We ran DFT-r2SCAN on an O atom (bonded to 2 In, 1 Ga and 1 Zn at 1.86 to 2.31 Å) in amorphous InGaZnO4 of low density (4.75 g/cm³) (defect-free, quenched sample 5) (remark: such values missed their lab check; a learned potential made the glass) and found that its ¹⁷O quadrupolar coupling constant C_Q is -1.95 MHz and its asymmetry parameter of the nuclear quadrupole interaction is 0.61.